{"compound": "β-rhenium(IV) oxide", "method": "DFT (r2SCAN)", "ρ [g/cm^3]": 11.61, "formation energy ΔEcp relative to the most competing phases [meV/atom]": -75, "cohesive energy [eV/atom]": 6.05, "measured": "density = 11.4 g/cm³ (orthorhombic, 298 K)"}
{"compound": "Ba4Pd2Ge", "space_group": "I-42d", "system": "(101) surface", "method": "DFT (r2SCAN)", "remark": "may be polar", "surface energy [J/m^2]": 0.54}
{"compound": "KSn3RuF3", "space_group": "#221", "method": "r²SCAN+rVV10", "¹¹⁹Sn quadrupole splitting [mm/s]": 5.90}
{"compound": "Sr4SnTe5", "space_group": "#166", "method": "r²SCAN+rVV10", "bulk modulus [GPa]": 38}
{"compound": "ScTiN2", "space_group": "#141", "system": "spin-orbit: if heavy", "method": "r²SCAN with the coupling to phonons", "electronic heat capacity coefficient calculated with r2SCAN, after any correction for spin-orbit interaction [mJ/(mol K²)]": 4.89}
{"compound": "Ca6La6ScGa6Al6Hf6SbO48(01-12) surface", "space_group": "#148", "method": "DFT (r2SCAN)", "surface energy [J/m^2]": 1.45}
{"compound": "BN (boron nitride)", "space_group": "#132", "method": "HSEsol", "computed band gap Eg [eV]": 3.34, "measured": "BN (hexagonal, P63/mmc): band gap = 5.95 eV (single crystal, direct)"}
{"compound": "BeAl2GeAs4", "space_group": "#121", "method": "hybrid DFT (HSE06)", "computed band gap Eg [eV]": 1.48}
{"compound": "Tl2BeSiS4", "space_group": "#5", "method": "hybrid DFT (HSE06)", "computed band gap Eg [eV]": 3.13}
{"compound": "Cs4Pd", "space_group": "#139", "method": "r²SCAN+rVV10", "formation enthalpy [eV/atom]": 0.11}
{"compound": "Ag3Hg2In", "space_group": "#13", "method": "DFT-PBEsol", "ρ [g/cm^3]": 12.28, "formation energy ΔEcp relative to the most competing phases [meV/atom]": 30, "density of states at the Fermi energy [per eV per atom]": 0.28}
{"compound": "Nb3W", "space_group": "P4/mmm", "system": "(110) surface", "method": "DFT (r2SCAN)", "electron work function [eV]": 4.57}
{"compound": "scheelite-type yttrium chromate(V)", "method": "DFT (r2SCAN)", "ρ [g/cm^3]": 4.84, "formation energy ΔEcp relative to the most competing phases [meV/atom]": 12, "cohesive energy [eV/atom]": 5.99}
{"compound": "Cs3SrSiS4I", "space_group": "P21/c", "method": "hybrid DFT (HSE06)", "computed smallest direct band-gap energy Eg,dir [eV]": 4.12, "computed Eg^SOC [eV]": 4.12}
{"compound": "Hf4Be2GeSiTe2", "space_group": "Pmm2", "method": "r²SCAN+rVV10", "formation enthalpy [eV/atom]": -0.75}
{"compound": "FeCoSi2", "space_group": "#11", "method": "DFT (r2SCAN)", "formation enthalpy [eV/atom]": -0.29}
{"compound": "Hf5O2N5", "space_group": "C2/m", "method": "linear response in r²SCAN", "λe-ph": 0.38}
{"compound": "Rb2SnBr2F2(010) surface", "space_group": "#62", "method": "r²SCAN+rVV10", "VBM depth below vacuum [eV]": 5.80}
{"compound": "ZnSi3P2", "space_group": "#119", "system": "temperature: 300, grain: 20", "method": "Boltzmann equation in r²SCAN", "κl,avg (300 K, phonon BTE, r2SCAN) [W m-1 K-1]": 39.80, "minimum principal component of κph(300 K) from the BTE at the r²SCAN level [W m-1 K-1]": 28.25, "ratio of maximum to minimum directional lattice thermal conductivity at 300 K from the Boltzmann transport equation with the r2SCAN functional": 1.61, "average frequency-normalised phonon linewidth at 300 K (Boltzmann transport, r2SCAN) [%]": 0.55, "fraction of the phonon thermal conductivity carried by interband tunneling at 300 K (r2SCAN BTE) [%]": 0.20, "mean phonon thermal conductivity κph at 300 K and 20 nm grain size calculated with the r2SCAN functional [W m-1 K-1]": 6.22}
{"compound": "Gd2Ti2O7 (gadolinium titanate)", "space_group": "#227", "method": "DFT (r2SCAN)", "highest magnetic moment on any atom [μB]": 6.82, "magnetisation μ0M [T]": 0.00, "energy advantage of parallel spin alignment over the best alternative arrangement [meV per magnetic atom]": -3, "measured": "ordered moment = 7 μB (pyrochlore, polycrystal, for Gd, 0.8 K, on the ordered three quarters of Gd spins, intermediate phase, 160Gd-enriched, polarised neutron diffraction)"}
{"compound": "BaSbTe3", "space_group": "#19", "system": "temperature: 900, carriers: holes, doping: 19", "method": "DFT (r2SCAN)", "hole drift mobility along the second-best axis at T = 900 K from AMSET [cm² V⁻¹ s⁻¹]": 3, "relative contribution of polar optical phonons to hole scattering in the pure crystal at 900 K [%]": 95, "intrinsic hole–polar-phonon scattering rate at 900 K [per ps]": 411.6, "AMSET-calculated mobility at 900 K for a hole concentration of 10¹⁹ cm⁻³ [cm² V⁻¹ s⁻¹]": 3, "AMSET electrical conductivity at 900 K for a hole concentration of 10¹⁹ cm⁻³ [S/cm]": 5, "doping-optimised p-type AMSET power factor along the most favourable axis at 900 K [μW/(cm K²)]": 7.6}
{"compound": "Hf3SnO8(021) surface", "space_group": "#3", "method": "DFT (r2SCAN)", "surface energy [J/m^2]": 1.61}
{"compound": "ordered W0.5Mo0.5I2", "space_group": "#36", "system": "temperature: 600, carriers: holes, doping: 19", "method": "AMSET, without screening, in r²SCAN with spin-orbit coupling", "μp at 600 K from AMSET [cm² V⁻¹ s⁻¹]": 0.0, "p-type Seebeck coefficient S (10¹⁹ cm⁻³, 600 K, AMSET) [μV K⁻¹]": 547, "AMSET power factor S²σ at optimal hole doping at 600 K [μW/(cm K²)]": 0.7}
{"compound": "BaO2 (barium dioxide)", "space_group": "#58", "method": "DFT (r2SCAN)", "bulk modulus [GPa]": 71, "measured": "BaO2 (I4/mmm): bulk modulus = 105 GPa"}